DFT results

BaCaNH [P63mc] by PBEsol => lowest q = 0 optical phonon frequency ν$_{opt}$ (minus sign if imaginary) 68.45 1/cm
Fe9Se8 [Fm-3m] by PBEsol (remark: doubtful) => theoretical density 6.805 g/cm^3, average nearest-neighbor distance 2.352 angstrom, unit-cell parameter a 10.35 angstrom, mean distance between the Fe site and its first-shell neighbors 2.385 angstrom
Ag2AlCl6Na [R3] by r2SCAN => calculated E$_{gap}$ 3.42 eV
MnNiGe [P63/mmc] by LDA => atomic volume 11.5 Å³ per atom